We ran DFT-r2SCAN on Ca2Pd2Si (Fdd2) and found that its volume is 21.0 Å³/atom. When Ca2MgTl3 (P4/mmm) is calculated with r2SCAN, from the optical spectrum, the plasma energy of the free electrons is 6.57 eV. We ran DFT-r2SCAN on CuBe2GaS4 (I-4) (remark: without LO-TO splitting) and found that its highest zone-center phonon frequency is 560 cm-1. When Li3Br3(ClO2)2 (C2) is calculated with DFT-r2SCAN, the electronic permittivity is 3.03. When AuBr3 (I4/mcm) is calculated with r2SCAN+rVV10, the formation energy is -0.14 eV/atom. Experiment gives AuBr3 (P21/c) a formation enthalpy of -53.26 kJ/mol (298 K). We ran DFT-r2SCAN on Sm4PdO7 (C2/m) and found that its formation energy is -3.19 eV/atom. When HfCuSiAs (P4/nmm) is calculated with phonons alone in r2SCAN, at 300 K, the mean free path of electrons at 300 K in r2SCAN is 19.1 nm. When BaSiN2 (Cmce) is calculated with DFT (LDA), the electronic permittivity is 5.39, the lowest optical vibration at Γ is 75 cm⁻¹, the highest vibration at Γ, with the longitudinal shift is 1083 cm⁻¹ and the mean frequency of the polar vibrations is 175 cm⁻¹.